Computed values

formula & symmetry & functional & result \\
\hline
YGeSbO5 & Pbca & r2SCAN & electrons per atom (filled shells, Sb 5s) 1.6; band centre from the valence band top (filled shells, Sb 5s) -5.91 eV; electrons per atom (filled shells, Sb 5p) 1.5; band centre from the valence band top (filled shells, Sb 5p) -3.66 eV; electrons per atom (filled shells, O 2p) 5.0; band centre from the valence band top (filled shells, O 2p) -3.01 eV \\
Hf6Co7Ga16 & Fm-3m & r2SCAN & net magnetic moment 0.15 μB/atom \\
TlPSe2S & Immm & HSE06 & calculated least direct gap 1.86 eV; calculated band gap with spin-orbit coupling 1.85 eV; calculated least direct gap with spin-orbit coupling 1.85 eV \\
VNi4Cu3 & I4/mmm & r2SCAN & mean interband ε2 from 800 to 2500 nm 64 \\
Ti3MoPd & Cmcm & r2SCAN & elastic constant (C11) 249 GPa; elastic constant (C12) 110 GPa; elastic constant (C13) 136 GPa; elastic constant (C22) 265 GPa; elastic constant (C23) 106 GPa; elastic constant (C33) 251 GPa \\
AgSn5Te6 & C2/m & r2SCAN+rVV10 & elastic constant (C46) 12.1 GPa \\
La2PtAu2 & C2/m & r2SCAN & states at Fermi level with spin-orbit coupling 0.54 per eV per atom \\
CdSb2O4 & C2/m & r2SCAN+rVV10 & mean electron effective mass 0.77 m_e \\